Task: estimate the vdW-DF result for W3Se2S3Te in No. 8 (remark: doubtful: it includes the strain energy of another functional's geometry).
Answer: energy relative to the composition-weighted average of W3Se5Te and W3S5Te in their Cm forms -2.779 meV/atom

Q: What does GGA-PBEsol give for a (110) slab of GaNiPdSc in No. 216 (4.3 Å film)?
A: The near-Fermi-level density of states (DOS, window half-width ≈ 0.2 eV) is 0.620 states/eV per atom.

Task: estimate the HSE result for a (11-20) slab of Zr2N2Te in No. 194 (7.3 Å film).
Answer: ionization potential 5.72 eV

Q: What does LDA give for Fe substituting for Ir in UIr3B2 in P6/mmm (1 in 18) (remark: doubtful: it includes the strain energy of another functional's geometry)?
A: The energy of substitution is -0.15 eV.

Task: estimate the GGA-PBEsol result for anatase-type TaNO.
Answer: GH 71.55 GPa, Hill-averaged Young's modulus 193.3 GPa, C11 484.6 GPa, C12 128.2 GPa, C13 160.5 GPa and C33 215.6 GPa

Q: What does HSE give for Au incorporated on the Ni sublattice (AuNi) in Zn4NiRh3 in No. 123 (1 in 4)?
A: The energy of substitution is -0.13 eV.

Task: estimate the LDA result for MgZnCdSe2Te in Cmc21.
Answer: formation energy per atom -0.67 eV/atom

Q: What does r²SCAN give for Ni incorporated on the Co sublattice (NiCo) (site 2 of 2) in ordered Hf1.5Zr1.5Co2Si3 in No. 38 (1 in 12)?
A: The energy of substitution is -0.34 eV.

Task: estimate the r²SCAN+rVV10 result for a (001) slab of TiAl2PbO6 in No. 15 (11.1 Å film).
Answer: surface energy per unit area 1.15 J m-2

Q: What does SevenNet-0 (machine-learned potential) give for Se incorporated on the O sublattice (SeO) in CuScOS in No. 166 (1 in 8)?
A: The energy of substitution is 4.66 eV.

Q: What does OFR2 give for Ag incorporated on the Rh sublattice (AgRh) in Sn2IrRhBa in No. 129 (25% Ag)?
A: The near-Fermi-level density of states (DOS, window half-width ≈ 0.4 eV) is 0.678 states/eV per atom.

Q: What does HSE give for a (001) slab of AlSiP3 in No. 62 (9.1 Å film)?
A: The surface energy per unit area is 0.74 J m-2.

Task: estimate the HSEsol+SOC result for a (100) slab of ZnRuSrP in No. 129 (11.8 Å film) (remark: doubtful: it includes the strain energy of another functional's geometry).
Answer: surface energy per unit area 0.92 J m-2

Task: estimate the r²SCAN result for a (100) slab of Ag3Mg4 in No. 139 (5.0 Å film).
Answer: surface energy per unit area 1.07 J m-2

Q: What does rVV10 give for an atomically thin sheet of PtSn4S3Se7 in No. 8 (1 layer)?
A: The cleavage energy Ecl is 0.40 J m-2.

Task: estimate the GGA-PBEsol result for a (100) slab of Fe2CaSiP in No. 107 (3.9 Å film).
Answer: total magnetic moment per atom 0.58 μB per atom

Task: estimate the r²SCAN result for ordered W0.75Mo0.25N in No. 31.
Answer: near-Fermi-level density of states (DOS, window half-width ≈ 0.4 eV) 0.507 states/eV per atom

Q: What does r²SCAN give for a (001) slab of TaTiB3 in No. 63 (9.2 Å film)?
A: The surface energy per unit area is 3.83 J m-2.

Q: What does rMS-RPBEl give for a neutral Cu-on-Pd antisite (CuPd) (site 2 of 4) in CuPd9Zr2 in No. 123 (24-atom cell)?
A: The near-Fermi-level density of states (DOS, window half-width ≈ 0.4 eV) is 0.549 states/eV per atom.

Task: estimate the LDA result for Co3Ge2 in No. 166.
Answer: near-Fermi-level density of states (DOS, window half-width ≈ 0.2 eV) 1.073 states/eV per atom, spin polarization near the Fermi level -46.78 % and maximum site-projected spin moment 0.360 Bohr magnetons

Task: estimate the GGA-PBEsol result for PdCu2BaO4 in No. 40.
Answer: near-Fermi-level density of states (DOS, window half-width ≈ 0.4 eV) 0.553 states/eV per atom

Task: estimate the r²SCAN result for Sc4Rh2Ga in R-3m.
Answer: formation energy per atom -0.78 eV/atom

Task: estimate the HSE03 result for a sheet of BiSb3Se4Te2 in Cm (2 layers).
Answer: calculated lowest direct band-gap energy E_dir 1.060 eV

Q: What does rMS-RPBEl give for TaIrRh in P63/mmc?
A: The near-Fermi-level density of states (DOS, window half-width ≈ 0.2 eV) is 0.678 states/eV per atom.

Q: What does HSE give for a (010) slab of SnBaS3 in No. 62 (3.9 Å film)?
A: The electron affinity is 3.25 eV.

Q: What does HSE give for a neutral O interstitial (O_i) in Rh3Cr2 in No. 139 (25-atom cell, Cr-rich) (remark: doubtful: it includes the strain energy of another functional's geometry)?
A: The E_f is -1.38 eV.

Task: estimate the GGA-PBEsol result for the (101) surface of MnRu5Ga4 in P4/mmm (11.7 Å film).
Answer: near-Fermi-level density of states (DOS, window half-width ≈ 0.2 eV) 0.831 states/eV per atom, spin polarization near the Fermi level 15.93 % and maximum site-projected spin moment 2.821 Bohr magnetons

Task: estimate the GGA-PBEsol result for Si substituting for In (site 2 of 2) in In2Al3BAs6 in Cm (1 in 6).
Answer: calculated largest energy gap near the Fermi level 0.506 eV and calculated E_gap (HOMO-LUMO) 0.000 eV

Task: estimate the PET-OMat-S (machine-learned potential) result for Co7Ge3Si in P3m1.
Answer: GH 58.11 GPa, Hill-averaged Young's modulus 156.2 GPa, C11 282.5 GPa, C12 176.1 GPa, C13 101.4 GPa and C33 217.8 GPa

Q: What does r²SCAN give for Sb substituting for Zn in AgZnBi in C2/m (1 in 8)?
A: The energy of substitution is 0.69 eV.

Task: estimate the GGA-PBEsol result for VTa6C7 in No. 166.
Answer: near-Fermi-level density of states (DOS, window half-width ≈ 0.4 eV) 0.350 states/eV per atom, GH 228.9 GPa, Hill-averaged Young's modulus 560.3 GPa, C11 630.4 GPa, C12 168.9 GPa and C13 217.8 GPa

Q: What does r²SCAN give for Ru incorporated on the Sn sublattice (RuSn) in SnCu2Te3 in No. 8 (1 in 5)?
A: The near-Fermi-level density of states (DOS, window half-width ≈ 0.4 eV) is 0.238 states/eV per atom.